Q: What does r2SCAN+rVV10 give for one Ne atom in amorphous-phase MgAl2O4 (at one cell's bottleneck, in a ring of 2 Al, 2 Mg and 4 O atoms, centred 1.2 Å from the nearest atom of the undisturbed glass, closest contact Ne to Mg 1.93 Å) (remark: not checked against measurements; a learned potential made the glass; bonds of the glass change)?
A: The activation energy for permeation, from the gas phase to the top of the easiest path through the glass is 2.38 eV, the diffusion barrier (highest point on the lowest-barrier path through the glass, relative to the lowest-energy site) is 2.12 eV and the change in the permeation barrier due to zero-point motion is 0.05 eV.

Task: estimate the PBE0-D3(BJ)//ωB97X-D3(BJ) result for the gas-phase protolysis Ir(acac)(CO)2 + HBr → IrBr(CO)2 + Hacac (Hacac: acetylacetone (enol), acac: acetylacetonate) (remark: the same calculation in ωB97M-V missed its lab check on activation energies; the saddle lies below the separated products).
Answer: activation enthalpy at 298 K relative to the separated reactants on the singlet surface 52.5 kJ mol⁻¹

Q: What does HSE06 on r2SCAN+rVV10 geometries give for bilayer In2Te3 in the α-In2Se3 structure with oppositely polarized layers (tetrahedral sides inward, AcBbA BcCaB stacking) (sites lettered from the bottom, anions in capitals) (remark: not checked against measurements; a layer's own planes slip at some shifts, so it may keep its form only by symmetry)?
A: The valence band maximum at 0.29 of the way from Γ to M relative to the upper vacuum level is -5.967 eV, the projected weight of the highest-energy valence band state on layer 1 from the bottom is 2 %, the projected weight of the highest-energy valence band state on layer 2 from the bottom is 98 %, the vacuum-aligned CBM at the Gamma point (top-side vacuum reference) is -4.919 eV, the wavefunction weight on layer 1 from the bottom at the conduction band edge Ec is 50 % and the wavefunction weight on layer 2 from the bottom at the conduction band edge Ec is 50 %.

Q: What does ωB97X-D3(BJ) give for the reactant complex of the gas-phase abstraction Ti(CH3)2Cp2 + CH3 → Ti(CH2)(CH3)Cp2 + CH4 (doublet)?
A: The r(C–H) of the scissile bond is 1.10 Å, the C–H Mayer BO (bond cleaved in the reaction) is 0.94, the distance between the C and H atoms that become bonded in the reaction is 3.40 Å and the Mayer bond order of the C–H bond formed in the reaction is 0.00.

Task: estimate the PBEsol on r2SCAN geometries result for substitutional Zn on the W site in amorphous Ta40W35Si25 (mean over sites) (remark: not checked against measurements; a learned potential made the glass; only 2 sites gave a value).
Answer: E_f of the substitutional defect relative to bulk Zn and bulk W 0.30 eV

Q: What does ωB97M-V/SMD//B3LYP-D4 give for the first transition state in the aqueous cleavage of the Si-O bond of Si(OH)2-O in the ring Si(OH)2O(SiH2O)2 (a cluster model of strained SiO2) by water (helped by NH3) (3 further explicit waters, etchant at 1 mol/L, associative path; at this point: Si-O forms and H transfer)?
A: The Wiberg bond index of the Si–O bond to the leaving group is 0.66, the IAO charge on the central Si atom is 1.87 e, the q_IAO(leaving O) is -1.02 e and the Wiberg index of the developing Si···O bond is 0.34.

Q: What does rev-vdW-DF2 give for Ru(PF3)2 on Ru/Si-terminated CsCl-type RuSi(110) precovered with 14.4 Si atoms per square nanometre (0.97 nm² cell) (remark: this method missed its lab check on clean surfaces; the surface itself rearranges; the layer rearranges into a higher form than its reference, and a lower one may exist)?
A: The reaction energy to form it from solid ruthenium and gaseous HF, PH3 and H2 is -5.60 eV and the shift in adsorption energy vs. the clean surface (positive if weaker) is -1.12 eV.

Task: estimate the optB88-vdW//rev-vdW-DF2 result for Ir(COD)(Cp)(ads) → Ir(cyclo[CCH2CH2CHCHCH2CH2CH])(Cp)(ads) + H(ads) on Ir(100) (cod: 1,5-cyclooctadiene) (remark: this method puts whole depositions too far uphill; an adsorbate's ring lies on the surface, and has nearly left its metal).
Answer: reaction energy with each species adsorbed separately -3.19 eV

Task: estimate the HSE06+D3(BJ)//r2SCAN+rVV10 result for Nb_4 cluster on 1L-WS2 (lowest form found, unreacted with the surface) (remark: the same calculation in r2SCAN+rVV10 missed its lab check; the intact adatom is only metastable).
Answer: cluster binding energy per atom vs. separated adatoms on the surface (positive = bound) 1.88 eV

Task: estimate the hybrid DFT (HSE06) result for an interstitial chromium atom neighboring substitutional zinc in diamond cubic Si (charge +1, spin 3/2, about C3v symmetry, nucleus: Zn with 4 Si at 2.28 to 2.55 Å and 1 Cr at 2.45 Å, part of the defect, 2.45 Å from the atom with the most spin) (remark: may be spin-contaminated; rough, as it's sensitive to the k-mesh; the isotropic part lacks core polarization).
Answer: ⁶⁷Zn isotropic hyperfine interaction A_iso 0.86 MHz and axial component (A∥ − A_iso)/2 of the ⁶⁷Zn hyperfine tensor 2.29 MHz

Task: estimate the HSE06 on r2SCAN geometries result for an O atom (of a hydroxyl; neighbours Ga at 2.06 Å (which has 5 O), In at 2.24 Å (4 O), In at 2.30 Å (5 O); H at 0.977 Å; 0.98 Å from the defect) at interstitial H (charge -1; as a hydroxyl; nearest metals Ga at 2.6 Å, In at 2.7 Å, In at 2.9 Å, In at 2.9 Å and Ga at 2.9 Å) in In-Ga-O in the amorphous phase (In:Ga at. ratio 1:1) (remark: such values missed their lab check; a learned potential made the glass; metals trap two of the electrons, and in HSE06 such forms are almost never as stable as charge +1).
Answer: ¹⁷O quadrupolar coupling constant C_Q -6.22 MHz and asymmetry parameter η of the electric field gradient tensor 0.17

Task: estimate the RPBE//rev-vdW-DF2 result for the dissociation of adsorbed SiF3I into adsorbed SiF3 and I on the Co/Si-terminated CoSi2(110) surface (remark: not checked against measurements).
Answer: reaction energy with each species adsorbed separately -0.89 eV

Q: What does r2SCAN+rVV10 give for an IrAl(110)/Pca2_1-ZrO2(001)/IrAl(110) heterostructure under short-circuit boundary conditions (8 cation planes thick, CsCl-type IrAl strained to fit the film, abrupt single-domain model, polarization counted from cubic fluorite, polarized from bottom to top, with one O moved from the film's outermost layer into the electrode at the top interface, one per 80 Å², neutral cell, planes counted from the interface that the polarization points away from) (remark: not checked against measurements)?
A: The mean net Bader charge on the cations of cation layer 1 is 2.54 e, the mean net Bader charge on the cations of cation layer 2 is 2.68 e, the mean net Bader charge on the cations of cation layer 3 is 2.68 e, the mean net Bader charge on the cations of cation layer 4 is 2.68 e, the mean net Bader charge on the cations of cation layer 5 is 2.68 e and the mean net Bader charge on the cations of cation layer 6 is 2.68 e.

Task: estimate the DFT (r2SCAN) result for interstitial Cr in Ti [P63/mmc] (remark: not checked against measurements).
Answer: heat of solution of Cr from bulk chromium 2.35 eV

Task: estimate the r2SCAN molecular dynamics result for the recoil ejection of Al from the surface of pristine Al(111) after an uptake of 1.2 O atoms nm⁻² (kick along the outward normal to the Al atom, which has 9 Al-Al and 1 Al-O bonds to the surface and lies 0.76 Å below the highest atom, 0.83 nm² cell at 0 K, one trajectory after a recoil of 5.224 eV).
Answer: Al rise (t = 75.3 fs) 3.54 Å, Al rise (t = 93.3 fs) 4.01 Å, Al rise (t = 120.3 fs) 4.55 Å and Al rise (t = 150.3 fs) 5.03 Å

Task: estimate the DD-r2SCAN result for substitutional silicon on the aluminum site neighboring substitutional silicon on the aluminum site in theta-Al2O3 (in its lowest form at each charge) (remark: the pair may not be bound; not checked against measurements).
Answer: relaxation volume in charge state +2 with the Fermi level at the valence band maximum -3.1 Å^3, charge-state +2 relaxation volume, Fermi level pinned to the conduction band edge 11.4 Å^3, strain derivative of the defect formation energy, dE_f/dε, for biaxial tension in the (001) plane, q = +2, EF at the VBM 26 meV/% and formation energy strain slope, uniaxial tension ∥ [100], q = +2, EF − E_VBM = 0 -12 meV/%

Q: What does DFT (r2SCAN) give for a Ga atom (bonded to 4 O; 3.70 Å from the defect) at an O vacancy with one H 4.8 Å away (charge -1; as H on metal; the missing O was bonded to 1 In and 2 Zn; the metals nearest to the vacant site are In at 1.4 Å, Zn at 2.0 Å, Zn at 2.5 Å, Zn at 3.1 Å and Zn at 3.3 Å) in a-In–Ga–Zn–O with cation ratio In:Ga:Zn = 1:1:2 (remark: such values missed their lab check; a learned potential made the glass; metals trap two of the electrons, and in HSE06 such forms are almost never as stable as charge +1)?
A: The quadrupole interaction constant C_Q of the ⁷¹Ga nucleus is 31.6 MHz and the asymmetry parameter η of the electric field gradient tensor is 0.51.

Q: What does r2SCAN with a full core hole give for an O atom (neighbours Ga at 1.89 Å (which has 4 O), Zn at 1.95 Å (4 O), Zn at 2.12 Å (5 O), Zn at 2.17 Å (4 O)) in a-In–Ga–Zn–O with cation ratio In:Ga:Zn = 1:1:4 (defect-free, quenched sample 5, 1 eV broadening, energy scale calibrated to ZnO's measured peak) (remark: such values missed their lab check; a learned potential made the glass)?
A: The O K-edge onset energy (σ = 0.25 Mb) is 532.38 eV, the O K-edge XAS centroid (528–548 eV) is 538.47 eV, the O K-edge XANES peak energy (peak 1 of 2) is 535.5 eV and the position of the 2nd of 2 oxygen K-edge absorption peaks is 537.0 eV.

Task: estimate the r2SCAN+rVV10 result for a gain peak (mostly the O-H stretch of hydrogen-bonded OH bonded to Si) in the infrared difference spectrum (after less before, reacting groups only, field normal to the surface, 20 cm-1 line width) of the step O-H* + Hf(MeCp)2Me(OMe) → O-Hf(MeCp)Me(OMe)* + MeCpH on α-cristobalite SiO2(101) surface with 4.9 single silanol groups per nm² (1.6 nm² cell) (remark: such values missed their lab check in r2SCAN+rVV10; the product may have lower forms).
Answer: harmonic wavenumber 3255 cm-1

Q: What does DFT (r2SCAN) give for BP [F-43m] (in shear on (111) along [1-10], other stresses relaxed)?
A: The d_min(B–P) at peak stress (neighbor pairs of the unstrained lattice) is 1.9 Å and the longest B-P distance at maximum stress among pairs that are neighbours in the undeformed lattice is 2.09 Å.

Task: estimate the hybrid DFT (HSE06) result for Si on Hf's site next to Si on Hf's site in monoclinic HfO2 [P21/c] (charge +1, spin 1/2, about C1 symmetry, nucleus: Si with 4 O at 1.65 to 1.71 Å, part of the defect, 3.2 Å from the atom with the most spin) (remark: the isotropic part lacks core polarization).
Answer: ²⁹Si A-tensor principal component of least magnitude -0.36 MHz, ²⁹Si hyperfine parameter A2 (principal values ordered by magnitude) 0.46 MHz and largest-magnitude principal component of A(²⁹Si) 0.51 MHz

Q: What does PBEsol on rescaled r2SCAN geometries give for a free-standing 0.64 nm diameter [100] nanowire of Ni2Si [Pnma] (15 atoms per repeat, as Ni10Si5) (remark: this method missed its lab check on elements' work functions; partly reconstructed from the ideal cut)?
A: The electron work function is 4.76 eV.

Q: What does r2SCAN+rVV10 give for a bilayer of H-WSTe (S-W-Te from the bottom) on H-WSTe (Te-W-S from the bottom) midway between AbA BcB and AbA CaC stacking (sites lettered from the bottom, anions in capitals) (remark: not checked against measurements)?
A: The energy measured from that of the AbA BcB registry is 17.31 meV per unit cell and the interlayer gap Δz between the interfacial atomic planes is 3.141 Å.

Q: What does optB88-vdW on rev-vdW-DF2 geometries give for an ordered monolayer of the amine C12H27N (R-NH2 → RNH2*, R = dodecyl) on bare tetragonal SrTiO3(001), SrO-ended (remark: this kind of calculation missed its lab check)?
A: The energetically most favourable coverage on a per-molecule basis, of 3.3 and 4.95 is 4.95 molecules/nm².